DFT results

When a sheet of Pb3Bi5SbTe12 is calculated with PBEsol (remark: doubtful: the cell and its end members may not have kept one structure), the enthalpy of mixing from the two-dimensional end members PbBi₂Te₄ and PbSb₂Te₄ of the same structure type is -0.195 meV per atom.

When an ultrathin sheet of BiPb₃Sb₅Te₁₂ is calculated with PBEsol (remark: doubtful: the cell and its end members may not have kept one structure), the enthalpy of mixing from the two-dimensional end members PbBi₂Te₄ and PbSb₂Te₄ of the same structure type is -0.179 meV per atom.